DFT results

Task: estimate the PBEsol result for NiLiNaRbO₂ [I-4m2].
Answer: formation energy -1.1 eV/atom

Task: estimate the PBEsol result for Co₈Nb [I4/mmm].
Answer: formation energy 0.0 eV/atom